DFT results

When cubic Rh in No. 225 (under [210] uniaxial tensile stress) is calculated with r2SCAN, the interatomic distance for the most elongated Rh–Rh neighbor pair under 0% tensile strain is 2.687 Å, the interatomic distance for the most elongated Rh–Rh neighbor pair under 1% tensile strain is 2.709 Å, the interatomic distance for the most elongated Rh–Rh neighbor pair under 2.5% tensile strain is 2.743 Å, the interatomic distance for the most elongated Rh–Rh neighbor pair under 5% tensile strain is 2.801 Å, the interatomic distance for the most elongated Rh–Rh neighbor pair under 7.5% tensile strain is 2.864 Å and the interatomic distance for the most elongated Rh–Rh neighbor pair under 8.8% tensile strain is 2.899 Å.